DFT results

compound & symmetry & system & functional & result & experiment \\
\hline
Na5MnSbO6 & P-31c & - & PBE+U & length of lattice vector a 5.878 angstrom; cell parameter along the c axis 12.57 angstrom & - \\
LaYSc2O6 & P-3m1, no. 164 & - & DFT (LDA) & length of lattice vector a 3.612 angstrom; cell parameter along the c axis 12.04 angstrom; mass density 5.049 g/cm³; average nearest-neighbor distance 2.079 angstrom; d_min(O–first shell) 1.986 angstrom; maximum first-shell O–neighbour separation r_max 2.085 angstrom & - \\
HfTiO4 & I-4m2 & +1% uniaxial strain along [001] & DFT-PBEsol & length of lattice vector a 3.866 angstrom; cell parameter along the c axis 10.13 angstrom; mass density 6.371 g/cm³; average nearest-neighbor distance 1.980 angstrom; d_min(Ti–first shell) 1.972 angstrom; maximum first-shell Ti–neighbour separation r_max 1.977 angstrom & unstrained HfTiO4 (Pbcn): density = 7.21 g/cm³ \\
Cr2Te2O9 & Fdd2, no. 43 & - & PBE+U & length of lattice vector a 6.845 angstrom; b 28.59 angstrom; cell parameter along the c axis 7.256 angstrom & - \\
Hf5ZrN6 & P-3m1, no. 164 & - & DFT-PBE & length of lattice vector a 3.214 angstrom; cell parameter along the c axis 15.75 angstrom; mass density 12.58 g/cm³; average nearest-neighbor distance 2.262 angstrom & - \\
CoSbO3 & P4mm, no. 99 & - & rev-vdW-DF2 & length of lattice vector a 3.645 angstrom; cell parameter along the c axis 4.728 angstrom; mass density 6.046 g/cm³; average nearest-neighbor distance 1.933 angstrom & - \\
Mn2NiP2O8 & P2_1/c, no. 14 & - & PBE+U & length of lattice vector a 4.965 angstrom; b 9.536 angstrom; cell parameter along the c axis 8.291 angstrom; conventional unit cell angle β 126.2 degrees & - \\
GeSi3C4 & R3m & - & DFT-PBEsol & length of lattice vector a 2.935 angstrom; cell parameter along the c axis 35.10 angstrom; mass density 3.899 g/cm³; average nearest-neighbor distance 1.833 angstrom; d_min(C–first shell) 1.763 angstrom; maximum first-shell C–neighbour separation r_max 1.987 angstrom & - \\